DFT results

| formula | case | theory | elevation of H relative to its starting height at an elapsed time of 1.77 fs [angstrom] | elevation of H relative to its starting height at an elapsed time of 4.14 fs [angstrom] | elevation of H relative to its starting height at an elapsed time of 8.88 fs [angstrom] | elevation of H relative to its starting height at an elapsed time of 15.84 fs [angstrom] | elevation of H relative to its starting height at an elapsed time of 24.07 fs [angstrom] | elevation of H relative to its starting height at an elapsed time of 31.26 fs [angstrom] |
|---|---|---|---|---|---|---|---|---|
| β-Si3N4(0001) with OH and NH coverages of 6.0 and 6.0 nm⁻² | recoil ejection of H from the surface, kick along the outward normal to the H atom, which has 1 H-N bond to the surface and lies 0.69 Å below the highest atom, 1.50 nm² cell at 0 K, one trajectory after a recoil of 5.403 eV | r2SCAN molecular dynamics | 0.53 | 1.04 | 1.55 | 2.00 | 2.56 | 3.05 |